O-precovered Ru(10-15) (8.9 O per nm²) with adsorbed SiH3SiH2, surface cell area 1.35 nm²
functional: r2SCAN+rVV10//rev-vdW-DF2
remark: the same calculation in rev-vdW-DF2 missed its lab check on clean surfaces; the layer rearranges into a higher form than its reference, and a lower one may exist; an adsorbate has partly split; an adsorbed state may be short-lived; the search may have missed a lower arrangement of the layer
formation energy (against SiH4(g) and H2(g)): -2.42 eV
change in adsorption energy from the clean surface (positive if weaker): 2.23 eV

near-interfacial O_i defect in the SiO2-on-4H-SiC(11-20) structure, 3.5 Å into the amorphous SiO2 from interface 1, bonded to 1 O + 1 Si at charge +1, bonded to 2 Si at charge -2, Fermi level at the VBM of 4H-SiC, against O2 molecules
functional: HISS
remark: one site in one model; the defect moves or rebonds away from this site; not checked against measurements
formation energy (charge -1): 3.38 eV

Ga vacancy near the interface of SiO2 on the polar faces of Al0.25Ga0.75N, 1.2 Å into the Al0.25Ga0.75N from interface 2, the N face, (000-1), of Al0.25Ga0.75N against SiO2, at a site bonded to 4 N, Fermi level at the VBM of Al0.25Ga0.75N, against α-Ga
functional: DFT-r2SCAN
remark: one site in one model; the defect moves or rebonds away from this site; not checked against measurements
formation energy (charge -1): 7.22 eV
formation energy (charge -2): 8.65 eV

Ga on Al's site near the interface of Al2O3 on GaN(0001), 4.8 Å into the amorphous Al2O3 from interface 1, the Ga face, (0001), of GaN against Al2O3, at a site bonded to 4 O, Fermi level at the VBM of GaN, against α-Ga and fcc Al
functional: DFT-r2SCAN
remark: one site in one model; not checked against measurements
formation energy (charge 0): 2.82 eV
formation energy (charge -1): 6.05 eV
formation energy (charge -2): 8.56 eV

Ge on Si's site near the interface of HfO2/SiO2 on Si(001), 2.5 Å into the amorphous SiO2 from interface 2, the first interface of SiO2 with HfO2, at a site bonded to 4 O, Fermi level at the VBM of Si, against Ge and Si
functional: HISS
remark: one site in one model; not checked against measurements
formation energy (charge 0): 3.97 eV

CHCC(O)CHCHCC adsorbed on Rh(100)
functional: optB88-vdW//rev-vdW-DF2
remark: the same calculation in rev-vdW-DF2 missed its lab check
formation energy (against CH4(g), H2O(g) and H2(g)): 7.51 eV

SiN(CH3)2 surface species on NiSi(010) with Ni and Si in the outermost layer (axis lengths b < a < c)
functional: RPBE//rev-vdW-DF2
remark: the same calculation in rev-vdW-DF2 missed its lab check
formation energy (against CH4(g), NH3(g), SiH4(g) and H2(g)): 1.60 eV

Ir(CH2CHCHCH)* on Ir(100)
functional: optB88-vdW//rev-vdW-DF2
remark: the same calculation in rev-vdW-DF2 missed its lab check
formation energy (against Ir(s), CH4(g) and H2(g)): 3.15 eV

CH3N(CH3)CH2CH2NCH3 adsorbed on Al-terminated Ni2Al3(10-11)
functional: rev-vdW-DF2
remark: this method missed its lab check
formation energy (against CH4(g), NH3(g) and H2(g)): 2.74 eV

atomic H adsorbed on Al/Rh-terminated RhAl(110) precovered with 3.0 AlCl per nm², surface cell area 1.01 nm²
functional: r2SCAN+rVV10//rev-vdW-DF2
remark: the same calculation in rev-vdW-DF2 missed its lab check on clean surfaces; the search may have missed a lower arrangement of the layer
formation energy (against H2(g)): -0.56 eV
change in adsorption energy from the clean surface (positive if weaker): 0.04 eV

V_O near the Al2O3/GaAs(001) interface (As-terminated GaAs), 2.5 Å into the amorphous Al2O3 from interface 1, the upper As-terminated (001) face of GaAs against Al2O3, at a site bonded to 3 Al, Fermi level at the VBM of GaAs, against O2 molecules
functional: HISS
remark: one site in one model; a lower structure may be missing; not checked against measurements
formation energy (charge +2): 7.67 eV

interstitial H in the Al2O3/Si(001) interface region, 0.0 Å into the amorphous Al2O3 from interface 2, the lower (001) face of Si against Al2O3, bonded to 1 Si at charge +1, bonded to 1 Si at charge -1, Fermi level at the VBM of Si, against H2 molecules
functional: DFT-r2SCAN
remark: one site in one model; its rebonding leaves an atom further out short of a bond; not checked against measurements
formation energy (charge 0): 1.22 eV